Computed values

Within r2SCAN+SOC, a neutral silicon vacancy (VSi) (3-fold site) in CaLa2Cu4Si4 (Immm, No. 71) (periodic cell with 33 atoms) is found to have an average DOS within approximately ±0.4 eV of the Fermi level of 0.431 states/eV per atom.

Scandium replacing calcium (ScCa) in CaCuF5 (C2/c, No. 15) (sublattice concentration 1/4) was studied in PBEsol (remark: not the ground state), where its substitution energy E_sub equals -3.13 eV.

IrCo2Pt (P4/nmm, No. 129) was studied in r2SCAN, where its magnetic moment equals 1.22 Bohr magnetons per atom.

NaAgCdSe2 (P3m1, No. 156) was studied in PET-MAD-S 1.6 (machine-learned potential), where its elastic tensor component C44 equals 10.33 GPa, its Hill-averaged Poisson ratio equals 0.310, its longitudinal sound speed in the polycrystalline material equals 3.084 km/s, its polycrystalline shear wave velocity equals 1.618 km/s and its Debye temperature ΘD from the average sound velocity equals 186.5 K.

Indium replacing gallium (InGa) (site 2 of 5) in Ga5AlAs4Sb2 (Pmm2, No. 25) (sublattice concentration 1/10) was studied in HSE06, where its calculated largest eigenvalue gap in the neighborhood of the Fermi level equals 0.864 eV and its calculated highest occupied to lowest unoccupied eigenvalue gap equals 0.864 eV.

Within r2SCAN+SOC, tungsten replacing zirconium (WZr) in ZrZn3 (Pm-3m, No. 221) (sublattice concentration 1/8) is found to have a substitution energy E_sub of 1.51 eV.

MgInSnBi (P4mm, No. 99) was studied in PET-MAD-S 1.6 (machine-learned potential), where its ΔEf equals -0.02 eV per atom.

Within HSE06, the (100) surface of Al5P2Sb3 (Imm2) (4.2 Å film) is found to have a CBM depth below vacuum of 3.59 eV.

a MgZn2F6(10-10) slab (P-31m, No. 162) (d_slab = 4.4 Å) was studied in HSE06, where its calculated minimum direct band gap equals 6.838 eV.

Within r2SCAN+rVV10, vanadium replacing zinc (site 1 of 3) in Cd3HgZn3Te7 (R3m, No. 160) (sublattice concentration 1/9) is found to have a net spin magnetization integrated over the cell of 3 μB and a max. atomic spin moment ms of 2.663 μB.

Within HSE06, a neutral cadmium vacancy (VCd) (site 1 of 3) in ordered CdS0.6Se0.4 (C2, No. 5) (periodic cell with 30 atoms) is found to have a calculated largest eigenvalue gap in the neighborhood of the Fermi level of 1.873 eV and a calculated highest occupied to lowest unoccupied eigenvalue gap of 1.873 eV.

Within HISS+SOC, a La2OS2(010) slab (Cmc21, No. 36) (d_slab = 22.9 Å) is found to have a calculated minimum direct band gap of 3.356 eV.

Within BLYP, nitrogen replacing oxygen (NO) (site 2 of 2) in LaScBi2O6 (R3, No. 146) (sublattice concentration 1/24) is found to have a calculated highest occupied to lowest unoccupied eigenvalue gap of 0.806 eV.

A neutral tellurium vacancy (VTe) (site 2 of 2) in a sheet of silicon ditelluride (periodic cell with 24 atoms) was studied in r2SCAN, where its calculated largest eigenvalue gap in the neighborhood of the Fermi level equals 1.697 eV and its calculated highest occupied to lowest unoccupied eigenvalue gap equals 1.697 eV.

A neutral palladium vacancy (VPd) in YPdGa2 (Cmcm, No. 63) (32-site supercell, all Δμ = 0 relative to the elemental phases) was studied in SevenNet-0 (machine-learned potential), where its defect formation energy equals 1.81 eV.

Within r2SCAN, CaMgW2O8 (I-4, No. 82) is found to have a ΔEf of -2.69 eV per atom.